DFT results

With r²SCAN ΔSCF on r²SCAN+rVV10 geometries, we obtain for an F atom (bonded to Xe, and to Hf of the surface) of intact adsorbed XeF2 on F-terminated amorphous HfO$_{2}$ (6.7 F nm⁻²) (areal coverage of 0.84 per square nanometer) (remark: not checked against measurements; one small patch, and a learned potential made the glass; the surface is metastable, as it has a lower form; at best metastable, as a reacted form is lower; less sure, as electrons probably drifted into a level that the hole pulls down) a F 1s binding energy shift relative to F bonded to Xe in gas-phase XeF$_{2}$ of 0.37 eV and a final-state relaxation contribution to the F 1s chemical shift from fluorine bonded to xenon in the free XeF$_{2}$ molecule of -1.36 eV.